First-principles data

With RPBE on rev-vdW-DF2 geometries, we obtain for one In atom on suspended single-layer 1H-TaS2 containing one Ta vacancy (remark: the same calculation in r2SCAN+rVV10 missed its lab check) an adsorption energy at the most stable site, relative to the isolated atom (positive = bound) of 3.80 eV and a most favorable site energy, adatom on the perfect sheet as reference of -1.23 eV.
Calculations on acid hydrolysis of the Si–N bond in the silicon nitride cluster model SiH(OH)2-NHSiH3 by H3O⁺ in aqueous solution (associative attack at 1 molar etchant, with 3 more water molecules included explicitly) with ωB97M-V/SMD//B3LYP-D4 (remark: this method missed its lab check; the vibrations don't confirm a saddle; ωB97M-V's Si-N barriers are far below those from measured etch rates) yield a Gibbs energy of activation at 25 °C taken as the largest increase from the reactants or any preceding minimum of 38.1 kJ mol⁻¹, a log10 of the per-bond transition state theory rate in s⁻¹ at 25 °C in 1 M etchant of 6.1 and a base-10 logarithm of the second-order rate constant per bond in L/(mol·s) from the Eyring equation at 25 °C and infinite dilution of 6.1.
With optB86b-vdW on r²SCAN geometries, we obtain for Mn on N's site in Ti2N in P42/mnm (rich limits set by the pure elements or spontaneous vacancies, ignoring other compounds) (remark: not checked against measurements) an E_sol(Mn), Ti-rich, μ_Mn = E_bulk(Mn) of 2.26 eV and an E_sol(Mn), N-rich, μ_Mn = E_bulk(Mn) of 6.61 eV.
With r²SCAN, we obtain for In interstitial in hydrogenated amorphous silicon (a-Si:H, 10 at.% H) (net charge +1, Fermi energy at midgap, cell average over ground-state sites) (remark: not checked against measurements; a learned potential made the glass) a solution energy with respect to elemental bulk In of -0.19 eV and an E_sol vs. isolated In atom of -2.59 eV.
Calculations on InP in F-43m (tensile axis ∥ [211], all other σij = 0) with RPBE (remark: the same calculation in r2SCAN missed its lab check) yield a tensile σ_ideal (first true-stress peak) of 9.59 GPa.
Calculations on a Cu interstitial defect in sinoite (Si2N2O) (minimum-energy geometry along the jump path) with r²SCAN (remark: not checked against measurements) yield a min eig(Pij), elastic dipole tensor, q = +1, EF − E_VBM = 0 (positive for expansion) of -8.4 eV, an intermediate principal component of the defect elastic dipole in charge state +1, Fermi energy at the valence-band maximum, positive for a defect that expands the host of -7.4 eV and a highest principal component of the elastic dipole tensor, P_max (charge state +1, Fermi level at the valence band maximum, positive for expansion of the host) of -5.3 eV.
With one-shot HSE06 on r²SCAN+rVV10 orbitals and geometries, we obtain for a free-standing HfO2 slab (parent phase: non-polar orthorhombic Pbcn, orientation: (111), cation layers: 5) (Miller indices referred to a 4.9 × 5.7 × 5.2 Å cell, 1 HF adsorbed per 48 Å² surface cell on each side) (remark: not checked against measurements; sensitive to the arrangement of H; the k-mesh can miss a band edge) an electron affinity E_vac − EC (bulk EC, avg. of both faces) of 2.19 eV.
Calculations on the reaction SiH3Cl(g) → SiH2Cl* + H* (dissociative adsorption) at two bonded surface atoms (bare Si and bare Si) on Si(110) surface with its remaining dangling bonds terminated by H (1.25 nm² surface cell) with HSE06-D3(BJ)//r²SCAN+rVV10 with a CCSD(T) cluster correction (remark: r2SCAN+rVV10 missed its lab check on barriers) yield an activation barrier from the adsorbed state of 0.28 eV, a transition-state energy relative to the separated reactants of -0.11 eV, a barrier for the reverse reaction of 2.32 eV and an energetic span of the reaction path (largest rise from any state to a later one) of 0.28 eV.
With r²SCAN + Boltzmann transport, we obtain for a (211)-oriented bcc Mo surface annealed after dosing with 8.2 C atoms per nm² at random positions (arithmetic mean, n = 2 samples, simulation cell 146 Å² in area) (remark: this method missed its lab check) a drift-momentum loss fraction 1 − p on electron scattering (specular = 0) of 0.761, a Δρ·d per surface, thick-film limit, averaged over current directions of 8.73 μΩ cm nm, a thickness-normalised excess resistivity Δρ·d for one surface of a thick film, current in the [1-1-1] direction of 7.60 μΩ cm nm and a thickness-normalised excess resistivity Δρ·d for one surface of a thick film, current in the [01-1] direction of 9.85 μΩ cm nm.
Calculations on wurtzite AlN with 8.33% Ga and 8.33% Y on the cation sublattice (fully relaxed, single Al40Ga4Y4N48 SQS) with r²SCAN yield a piezoelectrically stiffened longitudinal sound velocity along the c axis of 9.80 km/s.
With PBE0-D3(BJ)//ωB97X-D3(BJ), we obtain for HfF2Cl⁺ formation from gas-phase HfF3Cl (e⁻ + HfF3Cl → HfF2Cl⁺ + F + 2e⁻) (remark: not checked against measurements) an Eth (thermochemical, 0 K) of 14.70 eV.
With r²SCAN ΔSCF on r²SCAN+rVV10 geometries, we obtain for a C atom (in C4H10Ga; bonded to 3 H and C; one of 2 alike) of reacted GaEt3 (split into C4H10Ga (on O) and C2H5 (on Si)) on dried amorphous SiO2, with strained, exposed Si and 1.4 free OH per nm² (coverage 0.69 per nm²) (remark: its lab check passed, but had no case like this; one small patch, and a learned potential made the glass; the surface is metastable, as it has a lower form; other products may be lower) an EB(C 1s) (adsorbate-free surface E_vac = 0, calibrated to one experimental line) of 290.25 eV.